Calculated properties

the reaction NiCp2* → Ni(cyclo[CCHCHCHCH])(Cp)* + H* on Ni/Si-terminated NiSi(111) precovered with 1.9 (Cp) per nm², 1.54 nm² cell | harmonic transition-state theory on RPBE//rev-vdW-DF2 (remark: any barrier to entering the layer is left out; may be too fast, as any rise to the separated fragments isn't counted) | log10 of the reaction probability per collision from the gas (300 °C, if the layer doesn't block it) -13.8
clean W(110) surface, C atom (in C2H6Si; bonded to 3 H and Si, and to W of the surface) of the adsorbed product of the step SiMe3* → SiMe2* + Me* (earlier: SiMe3(NMe2) dissociates at its bond to NMe2), surface concentration Γ = 0.88 nm⁻² | r2SCAN+rVV10 (remark: the product may have lower forms) | shortest bond length C-H 1.09 Å | longest bond length C-H 1.11 Å | bond length C-Si 1.93 Å | bond length C-W (to the surface) 2.69 Å | height above the adsorbate-free surface's top heavy atom 2.7 Å
a Si vacancy near the interface of pseudomorphic Si0.75Ge0.25 on Si(001), 3.4 Å into the Si0.75Ge0.25 from interface 1, at a site bonded to 4 Si | HSE06 hybrid DFT (remark: one site in one model; a metastable level; a nearby site is lower; a lower state of another sort isn't counted; this method missed its lab check) | transition level above valence band of Si0.75Ge0.25 (0/-1) 0.62 eV | transition level below conduction band of Si0.75Ge0.25 (0/-1) 0.29 eV | transition level above valence band of Si (0/-1) 0.89 eV | transition level below conduction band of Si (0/-1) 0.24 eV | transition level above valence band of Si0.75Ge0.25 (-1/-2) 0.16 eV | transition level below conduction band of Si0.75Ge0.25 (-1/-2) 0.76 eV
h-BN-like GaN with 33.3% In substitution on the cation sublattice, layers constrained to be planar, epitaxially strained to the (0001) plane of the wurtzite phase at +2% biaxial strain, single Ga32In16N48 SQS | HSE06 on r2SCAN+rVV10 geometries (remark: this method missed its lab check) | calculated band gap (counting any defect levels) 2.17 eV
Ru/Cl/Si(100)-(2×1) (single Ru adatom, one Cl per dimer atom), with any surface reaction taken into account | rev-vdW-DF2 (remark: the same calculation in r2SCAN+rVV10 missed its lab check; an atom lies within the surface; it reacts with the surface, and a lower structure may well be missing) | binding energy against the free atom (positive if bound) 4.86 eV
amorphous SiO2 with 4.1 OH/nm², (2,4-dimethylpentadienyl)(ethylcyclopentadienyl)ruthenium adsorbed on a full inhibitor layer of bis(dimethylamino)dimethylsilane (bound by SiMe2(NMe2)2 + H* → SiC4H12N* + C2H7N; 2.1 per nm²), less one molecule per cell,, supercell area 1.45 nm², p_gas = 10 Pa | transition-state theory on HSE06-D3(BJ)//r2SCAN+rVV10 (remark: not checked against measurements; one patch of a glass that a learned potential made; the reference layer relaxed to a lower form; the slab has a lower form; with estimated vibrations) | log10 of the equilibrium fractional coverage by the intact molecule, ignoring reactions (250 °C) -6.6
crystalline germanium (Fd-3m) with 2.0×10²⁰ cm⁻³ of arsenic impurities occupying 0.463% of the lattice sites, neutral dopants in a periodic supercell, undoped r2SCAN lattice parameters, without SOC, CBM taken at L | TASK on r2SCAN geometries (remark: the same calculation in HSE06 missed its lab check; the band edge that is followed isn't the host's outermost in this method) | calculated change in the band gap on doping (between the host-like band edges) -0.019 eV
Ge–Si scission by OH⁻(aq) in SiGe underneath its native oxide (cluster model: Ge(OSiH3)2(SiH3)-SiH3), 3 added explicit waters, c(etchant) = 1 mol/L, along the associative path | PBE0-D3(BJ)/SMD//B3LYP-D4 (remark: this method missed its lab check; no saddle was found, so a constrained structure stands in for it) | Gibbs energy of the second transition state relative to the separated reactants (Ge-Si breaks, 25 °C) 74.6 kJ/mol
aqueous equilibrium [Ag(S2O3)(H2O)]⁻ + S2O3²⁻ ⇌ [Ag(S2O3)2]³⁻ + H2O, ligand, in any protonation state: thiosulfate | PBE0-D3(BJ)/SMD//B3LYP-D4 with no outer waters (remark: the same calculation in ωB97M-V/SMD missed its lab check; the method's mean absolute error on like measurements is 8.8 log units) | log10 of the binding constant at 25 °C 12.5
the intermediate in the aqueous cleavage of the Si-Si bond of Si(OH)3-SiH2BH3⁻ (a cluster model of boron-doped silicon) by F⁻, 3 further explicit waters, etchant at 1 mol/L, associative path; at this point: adduct | B3LYP-D4/C-PCM (remark: continuum solvation is poor at so high a charge) | Si-Si distance (bond to the leaving group) 2.355 Å | Si-F distance (new bond) 1.807 Å | angle between the new bond and the bond to the leaving group 89 degrees
beta-Ga2O3 in C2/m, V_O center, most favourable atomic arrangement for each defect charge | r2SCAN meta-GGA (remark: not checked against measurements) | relaxation volume (charge 0) -2.7 Å³ | slope of the formation energy with tensile biaxial strain in the (001) plane (charge 0) 86 meV/% | slope of the formation energy with tensile strain under uniaxial stress along [100] (charge 0) -40 meV/%
gas-phase reaction Lu(OiPr)3 → Lu(OH)(OiPr)2 + propene | transition-state theory on PBE0-D3(BJ) (remark: not checked against measurements) | log10 of the high-pressure rate constant in s⁻¹ (200 °C) -17.4 | log10 of the high-pressure rate constant in s⁻¹ (300 °C) -12.2 | log10 of the high-pressure rate constant in s⁻¹ (400 °C) -8.4
Ga dangling bond (backed by three N) with Si in place of the Ga near the interface of SiO2 on the polar faces of Al0.25Ga0.75N, within Al0.25Ga0.75N at 0.6 Å from interface 1, formed by SiO2 and the metal-polar (0001) surface of Al0.25Ga0.75N | r2SCAN meta-GGA (remark: one site in one model; one charge is only metastable; the defect moves or rebonds away from this site; the same calculation in HSE06 missed its lab check) | transition level above valence band of Al0.25Ga0.75N (0/-1) 3.38 eV | transition level above valence band of Al0.25Ga0.75N (0/-2) 3.44 eV | transition level above valence band of Al0.25Ga0.75N (-1/-2) 3.49 eV
unsupported 6-cation-layer ZrO2 (110) slab cleaved from the tetragonal P42/nmc phase, indexed with a = 3.6 Å, b = 3.6 Å, c = 5.2 Å, no adsorbates | r2SCAN+rVV10 (remark: the same calculation in HSE06 missed its lab check; it may have no barrier to the lower form; only metastable; the k-mesh can miss a band edge) | ionisation energy (from the bulk band edge, mean of both faces) 8.09 eV
Al3Sc in Pm-3m, L12 structure, in shear on (111) along [1-10], other stresses relaxed | RPBE (remark: not checked against measurements) | engineering shear strain at the peak stress 20 %
oxygen vacancy in amorphous In–Ga–Zn–O (In:Ga:Zn = 3:1:2), simulation cell of 168 atoms, sample ID 3, Fermi level at the conduction band bottom, energies vs. ½O2 | HSE06 hybrid DFT (remark: a learned potential made the glass; not checked against measurements; corrected for the glass's own relaxation) | lowest formation energy plus long-range migration barrier (charge +2) 3.25 eV
freestanding (001)-oriented brookite (Pbca) TiO2 film 10 cation layers thick, indexed with a = 9.2 Å, b = 5.4 Å, c = 5.1 Å, no adsorbates | one-shot HSE06 on r2SCAN+rVV10 orbitals and geometries (remark: not checked against measurements; one-shot gaps come out too wide in this compound; the k-mesh can miss a band edge) | electron affinity (mean of both faces) 3.92 eV | calculated band gap (counting any surface states) 4.28 eV
aqueous [Zn(HS)(H2O)4]⁺, distorted trigonal bipyramidal, singlet; ligand, in any protonation state: sulfide | B3LYP-D4/C-PCM with no outer waters | highest harmonic wavenumber 3825 cm-1
wurtzite InN in P63mc, interstitial Si | DD-RSH-CAM + a hydrogenic model with r2SCAN's band mass (remark: an unsure finite-size correction; a lower state may be missing; this method missed its lab check) | transition level above valence band (+4/+3) 0.60 eV | transition level below conduction band (+4/+3) 0.09 eV | transition level above valence band (+3/+2) 0.63 eV | transition level below conduction band (+3/+2) 0.05 eV | transition level above valence band (+2/+1) 0.66 eV | transition level below conduction band (+2/+1) 0.02 eV
threefold-coordinated (sp²) amorphous BN, reaction B-N + NH3 → B-NH2 + H-N of one molecule with one B-N bond, for cleavage of one 1.48 Å bond selected for a low transition-state energy, where the attacked B has 3 N neighbors and the departing N has 3 B neighbors, with angles of 102° and 143° to the bond at that N | PBE0-D3(BJ) on r2SCAN+rVV10 geometries (remark: not checked against measurements; the glass is a bond-switching model) | energy of the molecule beside the bond before it reacts (relative to the free gas and the empty glass) -1.39 eV
gas-phase reaction Ir(allyl)(C2H4)2 → Ir(allyl)(C2H4) + C2H4 | PBE0-D3(BJ) | shortest Ir-C distance to the leaving ligand in the reactant 2.117 Å | longest Ir-C distance to the leaving ligand in the reactant 2.157 Å | total Wiberg-Mayer bond order to the leaving ligand 1.12 | Bader charge on the leaving ligand in the reactant -0.11 e | electronic dissociation energy to unrelaxed fragments 265 kJ/mol
Ru(cyclo[CCHCHCHCHCH]) adsorbed on Ru(10-15) | RPBE//rev-vdW-DF2 (remark: the same calculation in rev-vdW-DF2 missed its lab check) | formation energy (against Ru(s), CH4(g) and H2(g)) 6.90 eV
hydroxylated (-111) face of monoclinic-phase HfO2 bearing 2.3 terminal and 2.3 bridging OH groups per square nanometer, surface Hf atom (bonded to 6 O, and to Br of the adsorbate; 1.7 Å below the adsorbate-free surface's top heavy atom; one of 2 alike) beside the adsorbed product of the step O-H* + HfBr4 → O-HfBr3* + HBr, surface concentration Γ = 0.76 nm⁻² | HSE06 ΔSCF on r2SCAN+rVV10 geometries (remark: its lab check passed, but had no case like this; the product may have lower forms; less sure for a transition metal in a compound) | core-level Hf 4f7/2 binding-energy shift (relative to the substrate's own line) 0.11 eV
the gas-phase dissociation Sn(nBu)Cl2 → SnCl2 + nBu | PBE0-D3(BJ)//ωB97X-D3(BJ) (remark: not checked against measurements) | bond dissociation energy at 0 K 0.92 eV